Computed values

Formula & System & Theory & Remark & Molar reaction entropy Δ$_{r}$S at T = 298 K and p = 1 bar [J/(mol K)] & Zero-point vibrational energy contribution to the heat of reaction [kJ/mol] \\
\hline
addition channel of the gas-phase WO$_{2}$Cl$_{2}$ + SiH$_{4}$ reaction leading to WO(SiH$_{3}$)(OH)Cl$_{2}$ & - & ωB97X-D3(BJ) & - & -131.2 & 11.0 \\
addition channel of the gas-phase MoO$_{2}$Br$_{2}$ + HCl reaction leading to MoO(OH)Br$_{2}$Cl & - & ωB97X-D3(BJ) & - & -133.1 & 12.5 \\
gas-phase oxidative addition Ru(PhEt) + SiH2Cl2 → Ru(SiH2Cl)(PhEt)Cl & PhEt: ethylbenzene & ωB97X-D3(BJ) (ωB97X-V for some structures) & - & -192.3 & 8.4 \\
gas-phase reaction SiCl(CH3)3 + Si(NH2)(OSiH3)3 → Si(CH3)3(NHSi(OSiH3)3) + HCl & second reactant: a molecular model of an amino group on oxide; surface modeled: silicon oxynitride & ωB97X-D3(BJ) & - & -42.7 & -9.6 \\
gas-phase oxidative addition MoCp(CO)(NO) + Si2H6 → Mo(SiH3)2Cp(CO)(NO) & - & ωB97X-D3(BJ) (ωB97X-V for some structures) & - & -182.6 & 10.6 \\
gas-phase reaction HF + cyclo[OSiH2OSiH2OSiH2OSiH2] → HOSiH2OSiH2OSiH2OSiH2F & second reactant: a molecular model of a siloxane ring of four Si; surface modeled: silica & ωB97X-D3(BJ) & - & -109.7 & 8.4 \\
gas-phase protolysis Co(acac)2 + N2H4 → Co(NH2NH)(acac) + Hacac & Hacac: acetylacetone (enol), acac: acetylacetonate & ωB97X-D3(BJ) & a ground state's spin is unsure & 45.2 & -3.6 \\
the gas-phase ligand exchange YCl3 + BH3 → YHCl2 + BH2Cl & - & ωB97X-D3(BJ) & - & 27.1 & -4.1 \\
gas-phase ligand exchange between GaF$_{3}$ and Si$_{2}$H$_{6}$ to form GaHF$_{2}$ and SiH$_{3}$SiH$_{2}$F & - & ωB97X-D3(BJ) & - & 21.9 & 0.2 \\
abstraction reaction ReCl$_{5}$ + H → ReCl$_{4}$ + HCl in the gas phase & - & ωB97X-D3(BJ) & - & 56.5 & 12.3 \\
formation of Al(SiF$_{2}$CH$_{3}$)(CH$_{3}$)Cl from Al(CH$_{3}$)$_{2}$Cl and SiF$_{2}$ via gas-phase insertion & - & ωB97X-D3(BJ) & - & -157.2 & 9.6 \\
gas-phase reaction MoOCl4 + SiCl(OSiH3)3 → Mo(OSi(OSiH3)3)Cl5 & second reactant: a molecular model of a chloride; surface modeled: silica & ωB97X-D3(BJ) & - & -208.8 & 5.6 \\